Simulation summary

Calculations on Cs2Hg2SnCl4 [No. 139] with r2SCAN+rVV10 yield a width of hyperbolic range of 2.01 eV and a mean interband ε2 from 800 to 2500 nm of 1.0. With r2SCAN, we obtain for SrCaMg2Ag4 [R-3m] a width of hyperbolic range of 0.00 eV and a mean interband ε2 from 800 to 2500 nm of 22.